Computed values

When Al2Cu (P4/mmm) (at 9 GPa) is calculated with revTPSS (remark: doubtful: it includes the strain energy of another functional's geometry), the enthalpy relative to the I4/mmm structure is 190.6 meV/atom.
We ran PBEsol on stishovite (SiO2) (P4_2/mnm) (under 6 GPa) and found that its enthalpy relative to the I4/mmm structure is -296.4 meV/atom.
When V2Se5 (P2/m) (under 3 GPa) is calculated with PET-OMat-S (machine-learned potential), the enthalpy relative to the I4/mmm structure is -302.0 meV/atom.
We ran r2SCAN on Nb2S5 (Pbam) (under 7.5 GPa) (remark: doubtful: it includes the strain energy of another functional's geometry) and found that its enthalpy relative to the I4/mmm structure is -599.1 meV/atom.
When SrO2 (Cmmm) (under 4 GPa) is calculated with r2SCAN, the enthalpy relative to the I4/mmm structure is 138.3 meV/atom.
We ran MACE-MPA-0 (machine-learned potential) on λ-Ta2O5 (under 10 GPa) and found that its enthalpy relative to the I4/mmm structure is -469.9 meV/atom.